Computed values

Task: estimate the ωB97M-V//ωB97X-D3(BJ) result for gaseous Si(allyl)Cl2 (name: (allyl)dichlorosilicon) (remark: not checked against measurements).
Answer: AIE 6.86 eV

Task: estimate the PBE0-D3(BJ)//ωB97X-D3(BJ) result for gaseous GaCl2(NHtBu) (name: (tert-butylamido)dichlorogallium) (remark: not checked against measurements; the ion is at best metastable).
Answer: AIE 8.48 eV